{"formula": "Zn2SiO4", "sg": "I-42d, No. 122", "case": "(110) slab", "xc": "band alignment (HSE06, as a correction to r2SCAN+rVV10)", "remark": "about 1.3 eV less on a face of like energy", "Ev(CdTe) − Ev (HSE06, lowest-energy facet) [eV]": 3.30}